Calculations on GaN/In0.125Al0.6875Ga0.1875N on GaN(0001) with HSE06 + spin-orbit coupling yield a conduction band offset E_c(In₀.₁₂₅Al₀.₆₈₇₅Ga₀.₁₈₇₅N) − E_c(GaN) of 0.371 eV and a calculated energy gap of In₀.₁₂₅Al₀.₆₈₇₅Ga₀.₁₈₇₅N of 3.979 eV. With HSE06 + spin-orbit coupling, we obtain for the interface of Al₀.₅₆₂₅In₀.₄₃₇₅P with Ga₀.₃₁₂₅Al₀.₆₈₇₅As, (001) orientation, at the in-plane lattice constant of GaAs a conduction band offset E_c(Ga0.3125Al0.6875As) − E_c(Al0.5625In0.4375P) of 0.139 eV.